Calculated properties

Within r2SCAN, substitutional boron on the carbon site in the vicinity of the polar-face 4H-SiC/SiO2 interface (SiO2 on silicon-face (0001) 4H-SiC, site in the SiC 1.3 Å away from interface 1, with 4 nearest-neighbour Si) (remark: one site in one model; one charge is only metastable; includes a wider rearrangement of the stack; the same calculation in HSE06 missed its lab check) is found to have a defect level (+1/0) above E_V of 4H-SiC of -1.42 eV.